{"compound": "Cu adatom on free-standing graphene with a hexavacancy (one six-membered ring missing) whose 6 rim atoms are replaced by O", "method": "r²SCAN+rVV10", "remark": "this method missed its lab check", "binding energy (at its deepest site, against the free atom, positive if bound) [eV]": 0.66, "energy relative to the free atom (at the transition state for passing through) [eV]": -0.23, "energy relative to bulk Cu (at its deepest site) [eV]": 3.47, "energy relative to bulk Cu (at the transition state for passing through) [eV]": 3.90, "energy relative to an adatom on the pristine sheet (at its deepest site) [eV]": -0.04, "energy relative to an adatom on the pristine sheet (at the transition state for passing through) [eV]": 0.39}
{"compound": "single Hf atom on freestanding pristine monolayer PtS2 in the 1T phase", "method": "r²SCAN+rVV10", "remark": "this method missed its lab check", "binding energy (at its deepest site, against the free atom, positive if bound) [eV]": 8.40, "energy relative to the free atom (at the transition state for passing through) [eV]": -5.37, "energy relative to bulk Hf (at its deepest site) [eV]": -1.72, "energy relative to bulk Hf (at the transition state for passing through) [eV]": 1.32}